Relaxed structures from a DFT study of a neutral C atom on Sb's site in clean GaSb(110)

They can include metastable forms and reference structures, such as a clean host or a free molecule. Learned potentials proposed many of the starting structures, and made any amorphous part.

A slab (CGa54H12Sb53, net moment 1 μB), relaxed in r2SCAN+rVV10 with the first 24 atoms held:
120
Lattice="12.9505 0 0 0 12.2098 0 0 0 32.5" pbc="T T F"
H 2.158 3.586 6
H 6.475 3.586 6
H 10.792 3.586 6
H 2.158 9.691 6
H 6.475 9.691 6
H 10.792 9.691 6
H 0 0.906 6.122
H 4.317 0.906 6.122
H 8.634 0.906 6.122
H 0 7.011 6.122
H 4.317 7.011 6.122
H 8.634 7.011 6.122
Ga 0 0 7.404
Ga 4.317 0 7.404
Ga 8.634 0 7.404
Sb 2.158 4.579 7.404
Sb 6.475 4.579 7.404
Sb 10.792 4.579 7.404
Ga 0 6.105 7.404
Ga 4.317 6.105 7.404
Ga 8.634 6.105 7.404
Sb 2.158 10.684 7.404
Sb 6.475 10.684 7.404
Sb 10.792 10.684 7.404
Ga 2.158 2.963 9.503
Ga 6.476 2.965 9.507
Ga 10.791 2.965 9.507
Ga 2.158 9.071 9.507
Ga 6.476 9.071 9.508
Ga 10.791 9.071 9.508
Sb -0.001 1.44 9.584
Sb 4.317 1.44 9.584
Sb 8.634 1.439 9.585
Sb -0.001 7.547 9.582
Sb 4.317 7.547 9.582
Sb 8.634 7.545 9.585
Sb 2.158 4.486 11.672
Sb 6.476 4.485 11.682
Sb 10.791 4.485 11.682
Ga -0.001 6.01 11.72
Ga 4.318 6.01 11.72
Ga 8.634 6.01 11.725
Sb 2.158 10.591 11.681
Sb 6.476 10.589 11.685
Sb 10.791 10.589 11.685
Ga 4.318 12.115 11.725
Ga 8.634 12.116 11.727
Ga 12.949 12.115 11.725
Ga 2.158 2.961 13.833
Ga 2.158 9.063 13.845
Sb 4.319 1.438 13.869
Sb 8.634 1.437 13.873
Sb 12.948 1.438 13.869
Ga 6.477 2.966 13.852
Ga 10.79 2.966 13.852
Sb 4.318 7.538 13.866
Sb 8.634 7.537 13.873
Sb 12.949 7.538 13.866
Ga 6.477 9.065 13.852
Ga 10.79 9.065 13.852
Sb 2.158 4.486 15.994
Sb 6.482 4.482 16.024
Sb 10.785 4.482 16.024
Ga 4.321 6.007 16.015
Ga 8.634 6.021 16.034
Ga 12.946 6.007 16.015
Sb 2.158 10.592 16.007
Sb 6.479 10.587 16.02
Sb 10.788 10.587 16.02
Ga 4.322 12.11 16.015
Ga 8.634 12.117 16.024
Ga 12.945 12.11 16.015
Ga 2.158 2.943 18.139
Sb 4.324 1.43 18.163
Sb 8.633 1.416 18.189
Sb 12.943 1.43 18.164
Ga 6.481 2.959 18.194
Ga 10.786 2.959 18.195
Sb 4.321 7.553 18.154
Sb 8.633 7.555 18.188
Sb 12.946 7.553 18.154
Ga 2.158 9.072 18.172
Ga 6.473 9.086 18.205
Ga 10.794 9.086 18.205
Sb 2.158 4.48 20.275
Ga 0.01 6.023 20.293
Ga 4.307 6.023 20.293
Ga 8.634 6.006 20.327
Sb 2.158 10.59 20.341
Ga 0.015 12.136 20.334
Ga 4.302 12.136 20.334
Ga 8.634 12.093 20.349
Sb 6.467 4.482 20.358
Sb 10.8 4.482 20.358
Sb 6.453 10.571 20.405
Sb 10.814 10.571 20.405
Sb 0.044 1.502 22.488
Sb 4.273 1.502 22.487
Sb 8.633 1.475 22.485
Sb 0.044 7.517 22.483
Sb 4.273 7.517 22.484
Sb 8.634 7.535 22.503
Ga 2.159 9.105 22.542
Ga 6.456 2.995 22.571
Ga 10.81 2.995 22.571
Ga 2.158 3.146 22.595
Ga 6.454 9.051 22.619
Ga 10.814 9.051 22.619
C 2.159 4.645 23.91
Ga 0.341 5.383 24.04
Ga 3.977 5.383 24.04
Ga 0.011 11.682 24.144
Ga 4.306 11.682 24.144
Ga 8.633 5.533 24.221
Ga 8.634 11.667 24.151
Sb 6.315 4.268 24.901
Sb 10.952 4.27 24.9
Sb 2.159 10.375 24.898
Sb 6.464 10.401 24.926
Sb 10.804 10.401 24.926

A slab (CGa54H12Sb53, net moment 0.4 μB), relaxed in r2SCAN+rVV10 with the first 24 atoms held:
120
Lattice="12.9505 0 0 0 12.2098 0 0 0 32.5" pbc="T T F"
H 2.158 3.586 6
H 6.475 3.586 6
H 10.792 3.586 6
H 2.158 9.691 6
H 6.475 9.691 6
H 10.792 9.691 6
H 0 0.906 6.122
H 4.317 0.906 6.122
H 8.634 0.906 6.122
H 0 7.011 6.122
H 4.317 7.011 6.122
H 8.634 7.011 6.122
Ga 0 0 7.404
Ga 4.317 0 7.404
Ga 8.634 0 7.404
Sb 2.158 4.579 7.404
Sb 6.475 4.579 7.404
Sb 10.792 4.579 7.404
Ga 0 6.105 7.404
Ga 4.317 6.105 7.404
Ga 8.634 6.105 7.404
Sb 2.158 10.684 7.404
Sb 6.475 10.684 7.404
Sb 10.792 10.684 7.404
Ga 2.159 2.968 9.509
Ga 6.475 2.968 9.509
Ga 10.792 2.966 9.509
Ga 2.16 9.069 9.504
Ga 6.475 9.069 9.504
Ga 10.792 9.073 9.509
Sb 0.001 1.441 9.585
Sb 4.317 1.442 9.582
Sb 8.633 1.44 9.585
Sb -0.001 7.547 9.58
Sb 4.317 7.542 9.59
Sb 8.634 7.547 9.581
Sb 2.157 4.492 11.68
Sb 6.478 4.492 11.68
Sb 10.793 4.486 11.681
Ga 4.318 6.018 11.744
Ga 8.639 6.018 11.724
Ga 12.947 6.018 11.723
Sb 2.159 10.589 11.673
Sb 6.476 10.589 11.674
Sb 10.793 10.596 11.68
Ga 0.003 12.12 11.732
Ga 4.318 12.117 11.721
Ga 8.632 12.12 11.732
Ga 2.16 2.972 13.85
Ga 6.477 2.972 13.85
Ga 2.158 9.068 13.842
Ga 6.479 9.068 13.842
Sb 0.001 1.443 13.876
Sb 4.318 1.444 13.858
Sb 8.634 1.443 13.876
Ga 10.794 2.97 13.855
Sb 4.318 7.541 13.899
Sb 8.644 7.545 13.868
Sb 12.943 7.545 13.867
Ga 10.794 9.092 13.861
Sb 2.157 4.495 16.01
Sb 6.481 4.495 16.01
Sb 10.795 4.461 16.038
Ga 8.649 6.015 16.024
Ga 12.941 6.016 16.022
Sb 2.158 10.604 15.986
Sb 6.48 10.604 15.986
Sb 10.794 10.621 16.026
Ga 0.015 12.145 16.049
Ga 4.32 12.13 16.013
Ga 8.624 12.146 16.049
Ga 4.32 6.016 16.072
Sb 4.32 1.459 18.149
Sb 0.054 1.446 18.218
Sb 8.587 1.447 18.217
Ga 10.797 2.921 18.22
Ga 2.198 3.033 18.221
Ga 6.445 3.033 18.22
Sb 0.007 7.552 18.155
Sb 4.32 7.572 18.209
Sb 8.633 7.552 18.156
Ga 2.168 9.101 18.159
Ga 6.475 9.101 18.16
Ga 10.797 9.084 18.191
Ga 0.006 5.99 20.298
Ga 8.642 5.99 20.3
Sb 10.797 10.635 20.334
Ga 4.324 12.133 20.294
Sb 10.798 4.452 20.358
Sb 2.25 4.591 20.363
Sb 6.394 4.591 20.363
Sb 2.222 10.519 20.369
Sb 6.424 10.521 20.369
Ga 0.068 12.104 20.381
Ga 8.579 12.105 20.38
Ga 4.324 6.37 20.594
C 4.324 7.579 22.247
Sb 4.324 1.491 22.448
Sb 0.109 7.623 22.36
Sb 8.539 7.623 22.361
Ga 2.645 8.75 22.409
Ga 6.005 8.75 22.409
Sb 0.06 1.484 22.52
Sb 8.59 1.484 22.52
Ga 10.8 9.094 22.502
Ga 10.801 2.975 22.603
Ga 2.2 3.096 22.576
Ga 6.452 3.096 22.576
Ga 4.328 6.128 23.611
Ga 0.014 5.633 24.042
Ga 8.644 5.633 24.042
Ga 0.068 11.525 24.02
Ga 8.585 11.525 24.02
Ga 4.328 11.612 24.04
Sb 2.353 4.671 24.717
Sb 6.301 4.672 24.716
Sb 2.252 10.185 24.685
Sb 6.402 10.184 24.687
Sb 10.801 10.365 24.84
Sb 10.802 4.379 24.871

A slab (CGa54H12Sb53), relaxed in r2SCAN+rVV10 with the first 24 atoms held:
120
Lattice="12.9505 0 0 0 12.2098 0 0 0 32.5" pbc="T T F"
H 2.158 3.586 6
H 6.475 3.586 6
H 10.792 3.586 6
H 2.158 9.691 6
H 6.475 9.691 6
H 10.792 9.691 6
H 0 0.906 6.122
H 4.317 0.906 6.122
H 8.634 0.906 6.122
H 0 7.011 6.122
H 4.317 7.011 6.122
H 8.634 7.011 6.122
Ga 0 0 7.404
Ga 4.317 0 7.404
Ga 8.634 0 7.404
Sb 2.158 4.579 7.404
Sb 6.475 4.579 7.404
Sb 10.792 4.579 7.404
Ga 0 6.105 7.404
Ga 4.317 6.105 7.404
Ga 8.634 6.105 7.404
Sb 2.158 10.684 7.404
Sb 6.475 10.684 7.404
Sb 10.792 10.684 7.404
Ga 2.159 2.975 9.527
Ga 6.478 2.971 9.51
Ga 10.79 2.971 9.51
Ga 2.159 9.067 9.503
Ga 6.473 9.07 9.507
Ga 10.795 9.07 9.507
Sb 0 1.447 9.581
Sb 4.317 1.447 9.581
Sb 8.634 1.442 9.582
Sb 0.001 7.541 9.582
Sb 4.316 7.54 9.582
Sb 8.634 7.548 9.581
Sb 2.159 4.482 11.722
Sb 6.484 4.487 11.685
Sb 10.785 4.488 11.685
Ga 0.001 6.01 11.725
Ga 4.319 6.01 11.725
Ga 8.635 6.032 11.733
Sb 2.159 10.594 11.667
Sb 6.474 10.595 11.676
Sb 10.795 10.595 11.676
Ga 0.004 12.122 11.719
Ga 4.316 12.122 11.719
Ga 8.635 12.117 11.721
Ga 2.161 9.083 13.84
Sb 0.002 1.442 13.861
Sb 4.319 1.442 13.861
Sb 8.636 1.41 13.879
Ga 2.161 2.968 13.922
Ga 6.487 2.959 13.854
Ga 10.787 2.959 13.853
Sb 0.003 7.551 13.853
Sb 4.317 7.551 13.854
Sb 8.635 7.574 13.874
Ga 6.462 9.097 13.862
Ga 10.811 9.097 13.861
Sb 6.467 4.487 16.004
Sb 10.807 4.487 16.003
Ga 0.026 6.019 15.996
Ga 4.301 6.019 15.997
Ga 8.639 5.999 15.996
Sb 2.162 10.607 16
Sb 6.429 10.6 16.044
Sb 10.846 10.599 16.044
Ga 8.639 12.077 16.039
Sb 2.162 4.478 16.114
Ga 0.045 12.187 16.054
Ga 4.282 12.188 16.054
Sb 8.639 1.455 18.135
Sb 8.639 7.541 18.123
Ga 2.167 9.058 18.148
Sb 0.098 1.564 18.181
Sb 4.23 1.564 18.182
Ga 6.471 2.967 18.19
Ga 10.812 2.968 18.189
Sb 0.065 7.453 18.191
Sb 4.264 7.454 18.191
Ga 6.435 9.005 18.182
Ga 10.848 9.004 18.183
Ga 2.167 3.314 18.584
C 2.166 4.53 20.23
Ga 0.476 5.718 20.236
Ga 3.86 5.717 20.237
Ga 0 12.142 20.248
Ga 4.339 12.141 20.248
Sb 6.372 4.534 20.302
Sb 10.911 4.536 20.301
Ga 8.643 6.01 20.272
Sb 2.167 10.601 20.296
Sb 6.478 10.589 20.281
Sb 10.808 10.589 20.281
Ga 8.644 12.119 20.27
Ga 2.17 3.388 21.934
Sb 0.103 1.614 22.283
Sb 4.236 1.616 22.28
Sb 0.086 7.502 22.281
Sb 4.253 7.501 22.282
Sb 8.646 1.499 22.394
Sb 8.645 7.587 22.402
Ga 10.867 9.057 22.449
Ga 6.473 3.024 22.489
Ga 10.821 3.024 22.488
Ga 2.172 9.122 22.533
Ga 6.424 9.057 22.45
Ga 0.026 5.595 24.048
Ga 4.325 5.593 24.047
Ga 8.649 11.644 23.998
Ga 0.08 11.816 23.968
Ga 4.266 11.817 23.965
Ga 8.649 5.579 24.084
Sb 2.173 4.189 24.527
Sb 6.404 10.465 24.723
Sb 10.891 10.462 24.725
Sb 6.478 4.307 24.836
Sb 10.819 4.311 24.834
Sb 2.173 10.493 24.817

A slab (CGa54H12Sb53), relaxed in r2SCAN+rVV10 with the first 24 atoms held:
120
Lattice="12.9505 0 0 0 12.2098 0 0 0 32.5" pbc="T T F"
H 2.158 3.586 6
H 6.475 3.586 6
H 10.792 3.586 6
H 2.158 9.691 6
H 6.475 9.691 6
H 10.792 9.691 6
H 0 0.906 6.122
H 4.317 0.906 6.122
H 8.634 0.906 6.122
H 0 7.011 6.122
H 4.317 7.011 6.122
H 8.634 7.011 6.122
Ga 0 0 7.404
Ga 4.317 0 7.404
Ga 8.634 0 7.404
Sb 2.158 4.579 7.404
Sb 6.475 4.579 7.404
Sb 10.792 4.579 7.404
Ga 0 6.105 7.404
Ga 4.317 6.105 7.404
Ga 8.634 6.105 7.404
Sb 2.158 10.684 7.404
Sb 6.475 10.684 7.404
Sb 10.792 10.684 7.404
Ga 2.162 2.969 9.507
Ga 6.474 2.969 9.507
Ga 10.793 2.966 9.504
Ga 2.162 9.065 9.504
Ga 6.474 9.065 9.504
Ga 10.793 9.083 9.514
Sb 0.002 1.444 9.579
Sb 4.317 1.445 9.574
Sb 8.632 1.444 9.579
Sb 4.317 7.533 9.611
Sb 8.639 7.545 9.583
Sb 12.946 7.545 9.583
Sb 2.16 4.491 11.676
Sb 6.476 4.49 11.676
Sb 10.794 4.458 11.688
Ga 8.644 6.005 11.723
Ga 12.945 6.006 11.722
Sb 2.162 10.594 11.664
Sb 6.474 10.594 11.665
Sb 10.793 10.619 11.681
Ga 0.02 12.138 11.731
Ga 4.32 12.125 11.712
Ga 8.619 12.139 11.731
Ga 4.319 6.015 11.789
Sb 4.32 1.448 13.849
Ga 2.185 9.073 13.827
Ga 6.459 9.073 13.827
Ga 10.796 9.056 13.82
Sb 0.055 1.436 13.894
Sb 8.585 1.438 13.894
Ga 10.797 2.914 13.857
Ga 2.202 3.028 13.881
Ga 6.441 3.029 13.882
Sb 0.013 7.543 13.85
Sb 8.626 7.542 13.851
Sb 4.32 7.532 13.964
Sb 10.798 4.488 15.971
Sb 2.256 4.607 16.026
Sb 6.388 4.608 16.027
Ga 0.017 6.004 16.005
Ga 8.633 6.003 16.006
Sb 2.228 10.489 16.046
Sb 6.418 10.49 16.045
Sb 10.797 10.585 15.97
Ga 0.061 12.044 16.014
Ga 8.588 12.045 16.012
Ga 4.325 12.097 15.972
Ga 4.325 6.363 16.411
Sb 0.026 1.441 18.089
Sb 4.324 1.449 18.094
Sb 8.624 1.44 18.089
Ga 10.802 2.947 18.119
Ga 2.171 2.994 18.117
Ga 6.484 2.994 18.117
Sb 0.117 7.586 18.094
C 4.324 7.557 18.072
Sb 8.53 7.585 18.095
Ga 2.636 8.746 18.108
Ga 6.017 8.745 18.108
Ga 10.802 9.051 18.127
Ga 4.329 6.364 19.734
Sb 2.262 4.617 20.188
Sb 6.393 4.619 20.185
Ga 0.023 6.024 20.208
Ga 8.639 6.024 20.208
Sb 2.238 10.481 20.179
Sb 6.417 10.481 20.18
Ga 0.073 12.051 20.178
Ga 4.331 12.104 20.233
Ga 8.587 12.051 20.179
Sb 10.803 4.498 20.252
Sb 10.803 10.592 20.27
Sb 4.331 7.571 22.156
Sb 0.08 1.494 22.28
Sb 4.332 1.491 22.344
Sb 8.582 1.497 22.278
Ga 10.809 2.965 22.422
Ga 2.223 3.101 22.407
Ga 6.442 3.104 22.406
Sb 0.021 7.59 22.359
Sb 8.642 7.59 22.36
Ga 2.205 9.123 22.466
Ga 6.461 9.123 22.466
Ga 10.808 9.123 22.494
Ga 4.337 5.608 23.907
Ga 0.017 5.569 24.016
Ga 8.656 5.57 24.015
Ga 0.049 11.732 24.003
Ga 4.335 11.711 24.041
Ga 8.621 11.735 24.001
Sb 2.204 4.332 24.775
Sb 6.467 4.332 24.775
Sb 10.81 4.257 24.762
Sb 2.18 10.421 24.798
Sb 6.488 10.423 24.796
Sb 10.808 10.497 24.782

A slab (CGa54H12Sb53), relaxed in r2SCAN+rVV10 with the first 24 atoms held:
120
Lattice="12.9505 0 0 0 12.2098 0 0 0 32.5" pbc="T T F"
H 2.158 3.586 6
H 6.475 3.586 6
H 10.792 3.586 6
H 2.158 9.691 6
H 6.475 9.691 6
H 10.792 9.691 6
H 0 0.906 6.122
H 4.317 0.906 6.122
H 8.634 0.906 6.122
H 0 7.011 6.122
H 4.317 7.011 6.122
H 8.634 7.011 6.122
Ga 0 0 7.404
Ga 4.317 0 7.404
Ga 8.634 0 7.404
Sb 2.158 4.579 7.404
Sb 6.475 4.579 7.404
Sb 10.792 4.579 7.404
Ga 0 6.105 7.404
Ga 4.317 6.105 7.404
Ga 8.634 6.105 7.404
Sb 2.158 10.684 7.404
Sb 6.475 10.684 7.404
Sb 10.792 10.684 7.404
Ga 10.794 2.927 9.499
Ga 2.196 3.014 9.538
Ga 6.441 3.015 9.538
Ga 10.794 9.048 9.485
Ga 2.19 9.064 9.488
Ga 6.448 9.064 9.488
Sb 0.044 1.433 9.598
Sb 4.317 1.444 9.574
Sb 8.591 1.434 9.598
Sb 0.013 7.545 9.572
Sb 4.318 7.516 9.644
Sb 8.621 7.544 9.573
Sb 10.795 4.482 11.637
Sb 10.794 10.586 11.635
Sb 2.25 4.596 11.69
Sb 6.387 4.596 11.691
Ga 0.014 5.995 11.704
Ga 8.63 5.994 11.705
Sb 2.227 10.482 11.713
Sb 6.412 10.483 11.712
Ga 0.059 12.042 11.711
Ga 8.583 12.043 11.709
Ga 4.322 12.092 11.683
Ga 4.321 6.345 12.087
Sb 0.024 1.434 13.79
Sb 4.321 1.445 13.802
Sb 8.619 1.434 13.79
Ga 10.799 2.94 13.779
Ga 2.167 2.99 13.78
Ga 6.481 2.989 13.779
C 4.32 7.539 13.76
Sb 0.114 7.577 13.792
Sb 8.526 7.576 13.792
Ga 2.633 8.735 13.765
Ga 6.013 8.734 13.764
Ga 10.798 9.041 13.777
Ga 4.326 6.359 15.438
Sb 6.393 4.615 15.85
Sb 2.234 10.486 15.826
Sb 6.412 10.486 15.826
Sb 10.799 4.499 15.91
Sb 2.255 4.613 15.853
Ga 0.02 6.015 15.9
Ga 8.635 6.014 15.899
Sb 10.798 10.591 15.915
Ga 0.067 12.045 15.876
Ga 8.585 12.046 15.877
Ga 4.327 12.1 15.935
Sb 4.327 7.554 17.878
Sb 0.063 1.454 17.983
Sb 4.327 1.469 18.041
Sb 8.59 1.456 17.981
Ga 10.805 2.932 18.037
Ga 2.207 3.047 18.012
Ga 6.45 3.05 18.01
Sb 0.02 7.566 18.039
Sb 8.634 7.565 18.039
Ga 2.195 9.096 18.066
Ga 6.464 9.094 18.065
Ga 10.804 9.081 18.084
Ga 4.332 6.038 20.056
Sb 2.172 4.506 20.217
Sb 6.487 4.507 20.216
Sb 10.805 4.471 20.21
Ga 0.006 6.031 20.177
Ga 8.658 6.031 20.176
Sb 2.173 10.622 20.224
Sb 6.486 10.622 20.223
Sb 10.804 10.652 20.216
Ga 0.033 12.177 20.165
Ga 4.332 12.162 20.196
Ga 8.63 12.178 20.164
Sb 4.332 7.6 22.22
Sb 0.023 1.502 22.333
Sb 8.641 1.503 22.332
Sb 0.004 7.609 22.315
Sb 8.66 7.608 22.315
Sb 4.332 1.497 22.353
Ga 2.177 9.137 22.431
Ga 6.489 9.137 22.43
Ga 10.808 9.17 22.436
Ga 2.181 3.048 22.452
Ga 6.485 3.049 22.452
Ga 10.809 3.036 22.457
Ga 0.015 5.623 24.014
Ga 4.335 5.634 23.958
Ga 8.655 5.623 24.014
Ga 0.023 11.706 24.016
Ga 4.334 11.698 24.027
Ga 8.647 11.707 24.016
Sb 10.809 4.337 24.788
Sb 2.186 4.359 24.778
Sb 6.482 4.359 24.778
Sb 2.176 10.407 24.781
Sb 6.492 10.408 24.779
Sb 10.809 10.431 24.791
